Crystal  Space group  Method  Density of states within about 0.4 eV of the Fermi energy [states/eV per atom]
RuNi3Al4  Cmmm, #65  AM05  0.471